compound & space group & theory & calculated band gap [eV] & lab value \\
\hline
RbAlS$_2$ & P4$_2$/m & DFT-PBEsol & 3.07 & - \\
Cs$_3$RbPd$_2$H$_4$ & Amm2 & HSE12 & 2.08 & - \\
YPo & P6$_3$/mmc & DFT-r2SCAN & 0.00 & - \\
SrTiP2O8 & C2/c & mBEEF & 3.27 & SrTiP2O8 (phase not stated): optical gap = 3.6 eV (UV absorption edge, UV-Vis absorption) \\